DFT results

## rhombohedral-stacked WS2 bilayer in the AbA BcB configuration, at 4 GPa vertical pressure, sites listed from the bottom up, capitals for anions
rev-vdW-DF2 with spin-orbit coupling results
remark: not checked against measurements
valence band splitting at the K point (top two bands): 133 meV
ΔV (electrostatic potential averaged over atomic sites, top layer − bottom layer): -110.5 mV

## AbA-BcB-stacked parallel H-MoTe2 bilayer, at 4 GPa vertical pressure, sites listed from the bottom up, capitals for anions
rev-vdW-DF2 with spin-orbit coupling results
remark: not checked against measurements
valence band splitting at the K point (top two bands): 136 meV
ΔV (electrostatic potential averaged over atomic sites, top layer − bottom layer): -97.5 mV

## rhombohedral-stacked MoS2 bilayer in the AbA BcB configuration, strain: -2% biaxial, stacking order: bottom → top, anions: uppercase
HSE06 on r2SCAN+rVV10 geometries results
remark: not checked against measurements
valence band splitting at the K point (top two bands): 48 meV
ΔV (electrostatic potential averaged over atomic sites, top layer − bottom layer): -42.9 mV

## rhombohedral-stacked MoSe2 bilayer in the AbA BcB configuration, anion positions in capital letters, lowest atomic plane first
r2SCAN+rVV10 results
remark: not checked against measurements
valence band splitting at the K point (top two bands): 52 meV
ΔV (electrostatic potential averaged over atomic sites, top layer − bottom layer): -46.4 mV
bottom-to-top interlayer electron transfer Δn: 1.47 ×10¹² cm⁻²